Within DD-r2SCANH, triclinic CaMgTl<sub>2</sub>BrCl<sub>5</sub> in P1 (4 GPa) is found to have a calculated smallest direct gap of 5.396 eV.